Computed values

With MS2, we obtain for NiAg₃ [P4/nmm, #129] (at the lattice parameters of NiPt₃) a density of states within about 0.2 eV of the Fermi level of 0.434 states/eV per atom, a spin polarisation near the Fermi level of -30.42 % and a largest spin moment on one atom of 0.534 μB.